Fe$_3$NiAs$_4$ (Pm, monoclinic) was studied in GGA-PBE (remark: doubtful), where its electronic density of states near the Fermi level (within about 0.2 eV) equals 0.495 states/eV per atom.